short-circuited Ru(0001)/ZrO₂(111)/Ru(0001) capacitor with a polar Pca2_1 film, 6 cation planes thick, hcp Ru strained to fit the film, abrupt single-domain model, polarization counted from cubic fluorite, with 1 O removed for each outermost cation at its top interface, polarized away from the top interface by r²SCAN+rVV10 (remark: not checked against measurements) => internal electric field along the film normal (positive along the polarization) 2.7 MV/cm
short-circuited W(110)/ZrO₂(001)/W(110) capacitor with a polar Pca2_1 film, 8 cation planes thick, bcc W strained to fit the film, abrupt single-domain model, polarization counted from cubic fluorite, with 1/2 O added and 1/2 H added for each outermost cation at its top interface, polarized away from the top interface by PBEsol on r²SCAN+rVV10 geometries (remark: not checked against measurements) => internal electric field along the film normal (positive along the polarization) 2.5 MV/cm
short-circuited Mo(110)/Hf₀.₅Zr₀.₅O₂(001)/Mo(110) capacitor with a polar Pca2_1 film, 8 cation planes thick, ordered alloy, bcc Mo strained to fit the film, abrupt single-domain model, polarization relative to cubic fluorite, Pt replacing the metal in the top electrode's first plane, P pointing away from the top interface by RPBE on r²SCAN+rVV10 geometries (remark: not checked against measurements; an electrode reconstructed) => internal electric field along the film normal (positive along the polarization) -3.8 MV/cm
short-circuited metal-insulator-metal stack (metal: Pt(111), insulator: wurtzite Al₀.₆₇Sc₀.₃₃N(0001)), 8 cation planes, ordered alloy, rarer cation in zigzag chains, fcc Pt strained to fit, abrupt single-domain slab, top electrode terminated by an Al plane in place of its first Pt plane, P pointing away from the top interface by RPBE on r²SCAN+rVV10 geometries (remark: not checked against measurements; an electrode reconstructed) => internal electric field along the film normal (positive along the polarization) 0.2 MV/cm
Rh(001)/P4mm-PbTiO₃(001)/Rh(001) junction in short circuit, 16 cation planes thick, TiO₂ bottom and PbO top terminations, fcc Rh coherently strained to the film, atomically sharp monodomain model, upward polarization (toward the top interface) by PBEsol on r²SCAN+rVV10 geometries (remark: not checked against measurements) => internal electric field along the film normal (positive along the polarization) 0.1 MV/cm
wurtzite-type Al₀.₆₇Sc₀.₃₃N(0001) capacitor with Ti-terminated TiN(111) electrodes at zero bias, 8 cation planes thick, ordered alloy with zigzag chains of the rarer cation, rock-salt TiN strained to fit the film, abrupt single-domain model, with Sc in place of all the outermost cations at its top interface, polarized away from the top interface by LDA on r²SCAN+rVV10 geometries (remark: not checked against measurements; the electrode is strained by up to 5.6%; carriers spilled into the film in r2SCAN+rVV10, so barriers and fields reflect a pinned band edge, not the interface) => internal electric field along the film normal (positive along the polarization) 12.4 MV/cm
Pca2_1 Hf₀.₅Zr₀.₅O₂(001) ferroelectric capacitor with Si-terminated CoSi₂(001) electrodes under short-circuit boundary conditions, 8 cation planes thick, ordered alloy, fluorite-type CoSi2 strained to fit the film, abrupt single-domain model, polarization counted from cubic fluorite, with 1/2 N added for each outermost cation at its top interface, polarized toward the top interface by PBEsol on r²SCAN+rVV10 geometries (remark: not checked against measurements; the electrode is strained by up to 5.1%) => internal electric field along the film normal (positive along the polarization) -2.3 MV/cm
a shorted capacitor of polar (Pca21) Hf0.5Zr0.5O2 (001) between Ti-ended TiN(111) electrodes, 8 cation planes thick, ordered alloy, rock-salt TiN strained to fit the film, abrupt single-domain model, polarization counted from cubic fluorite, with Hf in place of all the outermost cations at its top interface, polarized away from the top interface by LDA on r²SCAN+rVV10 geometries (remark: not checked against measurements; the film became distorted at an interface) => internal electric field along the film normal (positive along the polarization) -2.1 MV/cm
a shorted capacitor of wurtzite Zn0.67Mg0.33O (0001) between Al-ended CoAl(001) electrodes, 8 cation planes thick, ordered alloy with zigzag chains of the rarer cation, CsCl-type CoAl strained to fit the film, single domain by LDA on r²SCAN+rVV10 geometries (remark: not checked against measurements; an interface reacted; sensitive to the k-mesh; carriers spilled into the film in r2SCAN+rVV10, so barriers and fields reflect a pinned band edge, not the interface) => internal electric field along the film normal (positive along the polarization) -1.2 MV/cm
a shorted capacitor of wurtzite Al0.67Sc0.33N (0001) on Pt(111) and under W(110), 8 cation planes thick, ordered alloy with zigzag chains of the rarer cation, fcc Pt and bcc W strained to fit the film, abrupt single-domain model, polarized away from the top interface by LDA on r²SCAN+rVV10 geometries (remark: not checked against measurements; an electrode reconstructed) => internal electric field along the film normal (positive along the polarization) 6.2 MV/cm
a shorted capacitor of wurtzite Al0.86Sc0.14N (0001) between N-ended NbN(111) electrodes, 8 cation planes thick, ordered alloy with zigzag chains of the rarer cation, rock-salt NbN strained to fit the film, single domain by PBEsol on r²SCAN+rVV10 geometries (remark: not checked against measurements; an electrode reconstructed; an interface reacted) => internal electric field along the film normal (positive along the polarization) -3.1 MV/cm
a shorted capacitor of monoclinic (P21/c) ZrO2 (001) between O-ended IrO2(100) electrodes, 8 cation planes thick, clamped to the polar phase's lattice, twofold axis a along the polar phase's long axis, rutile IrO2 strained to fit the film, single domain by TASK on r²SCAN+rVV10 geometries (remark: not checked against measurements; an electrode reconstructed) => absolute value of the out-of-plane field E_z in the film 0.0 MV/cm
shorted capacitor of wurtzite Al0.67Sc0.33N (0001) on Mo(110) and under Ru(0001), 8 cation planes thick, ordered alloy with zigzag chains of the rarer cation, bcc Mo and hcp Ru strained to fit the film, abrupt single-domain model, polarized toward the top interface by LDA on r²SCAN+rVV10 geometries (remark: not checked against measurements) => internal electric field along the film normal (positive along the polarization) 2.8 MV/cm
Al(001)/P4mm-PbTiO₃(001)/Al(001) junction in short circuit, 16 cation planes thick, TiO₂ bottom and PbO top terminations, fcc Al coherently strained to the film, atomically sharp monodomain model, upward polarization (toward the top interface) by LDA on r²SCAN+rVV10 geometries (remark: not checked against measurements; carriers spilled into the film in r2SCAN+rVV10, so barriers and fields reflect a pinned band edge, not the interface) => internal electric field along the film normal (positive along the polarization) 1.1 MV/cm
ferroelectric orthorhombic (Pca2_1) Hf₀.₅Zr₀.₅O₂(001) sandwiched between HfN(110) electrodes under short-circuit conditions, NaCl-type HfN strained onto a cation-ordered film of 8 cation planes, sharp-interface monodomain model, polarization relative to the cubic CaF₂-type structure by r²SCAN+rVV10 (remark: not checked against measurements; the electrode is strained by up to 5.1%) => internal electric field along the film normal (positive along the polarization) -3.2 MV/cm
short-circuited capacitor of tetragonal P42/nmc HfO₂(100) with N-terminated TiN(111) electrodes, d = 8 cation planes, strain-clamped to the polar phase, pseudocubic (pc) setting, in-plane 4-fold axis along the polar phase's long axis, rock-salt TiN coherently strained to it, sharp single-domain model by TASK on r²SCAN+rVV10 geometries (remark: not checked against measurements; an electrode reconstructed) => absolute value of the out-of-plane field E_z in the film 0.4 MV/cm
Rh(001)/P4mm-PbZr₀.₅Ti₀.₅O₃(001)/Rh(001) junction in short circuit, 16 cation planes thick, ending in (Zr,Ti)O2 below and PbO above, ordered alloy, fcc Rh strained to fit the film, single domain, polarized toward the top interface by TASK on r²SCAN+rVV10 geometries (remark: not checked against measurements; the electrode is strained by up to 6.0%) => internal electric field along the film normal (positive along the polarization) -1.1 MV/cm
metal–ferroelectric–metal stack (P4mm KNbO₃ (001) film, TiN (001) electrodes, short-circuited), 17 cation planes thick, ending in KO, rock-salt TiN strained to fit the film, started as one domain, polarity named as it started by TASK on r²SCAN+rVV10 geometries (remark: not checked against measurements; the electrode is strained by up to 6.0%; the film split into two opposed domains, so its polarization and field are only means; carriers spilled into the film in r2SCAN+rVV10, so barriers and fields reflect a pinned band edge, not the interface; rough, as the potential in the film isn't linear) => internal electric field along the film normal (positive along the polarization) 0.1 MV/cm
short-circuited Nb(110)/Hf₀.₅Zr₀.₅O₂(001)/Nb(110) capacitor with a polar Pca2_1 film, 8-cation-layer monodomain ordered-alloy film, abrupt interfaces, body-centered cubic niobium strained to match, cubic fluorite as the polarization reference by RPBE on r²SCAN+rVV10 geometries (remark: not checked against measurements) => internal electric field along the film normal (positive along the polarization) -0.1 MV/cm